At the r²SCAN+rVV10 level, the (001) surface of CuBe2BS4 [Pnma] shows an ionisation energy of 5.9 eV.
At the PBE0 level, rhombohedral ordered CsRb1.5Na0.5TaO4 [R3] shows a computed band gap E_g of 5.5 eV.